- monoclinic LiRh(SO4)2 [C2/m, monoclinic]: r²SCAN mean Bader basin volume (Li) 3.3 Å³, mean Bader basin volume (Rh) 11.7 Å³, mean Bader basin volume (S) 3.6 Å³, mean Bader basin volume (O) 13.8 Å³
- rhombohedral Rb2Cu3AcF12 [R-3m, rhombohedral]: r²SCAN states at the Fermi level per eV per atom of its element (Cu 3d) 0.18, states at the Fermi level per eV per atom of its element (Ac 6d) 0.001, states at the Fermi level per eV per atom of its element (Ac 5f) 0.00, states at the Fermi level per eV per atom of its element (F 2p) 0.017
- monoclinic Ca2PaPuAs4 [P2/m, monoclinic]: r²SCAN+rVV10 site moments (Pa) 0.07 μB, site moments (Pu) 4.78 μB
- monoclinic Tl2TiCl4F2 [C2/m, monoclinic]: r²SCAN+rVV10 mean Bader basin volume (Tl) 28.4 Å³, mean Bader basin volume (Ti) 7.6 Å³, mean Bader basin volume (Cl) 26.7 Å³, mean Bader basin volume (F) 15.1 Å³